Crystal	Space group	Case	Functional	Remark	Result
Cu2AgVTe4	P-42m	-	DFT (PBEsol)	-	compression modulus 30 GPa
PbGe	P3m1	-	DFT (r2SCAN)	-	DOS near EF (about ±0.2 eV) 0.147 states/eV per atom
Ni2CuAl	I4/mmm	-1% biaxial strain in the (001) plane	DFT (r2SCAN)	-	lowest zone-centre optic mode frequency (negative when imaginary) 201.2 cm-1
Si3C	R3m	-	DFT-LDA	-	atomic volume 14 Å³/atom
TiIr2Ga	Fm-3m	on the lattice of MnIr2Ga	DFT (PBEsol)	doubtful	lowest zone-centre optic mode frequency (negative when imaginary) 28.39 cm-1
Cu2MgSnSSe3	Cm	-	MACE-MPA-0 (machine-learned potential)	-	enthalpy of formation -0.5 eV/atom
Pt3In2S2	R-3m	-	r2SCAN+D3(BJ)	-	enthalpy of formation -0.5 eV/atom
Ba2Mg3CdSb4	C222	-	DFT-LDA	doubtful: it includes the strain energy of another functional's geometry	enthalpy of formation -0.7 eV/atom